## CdPd₂ in No. 194
DFT (LDA) results
remark: doubtful: it includes the strain energy of another functional's geometry
formation energy from the elements: -0.3 eV/atom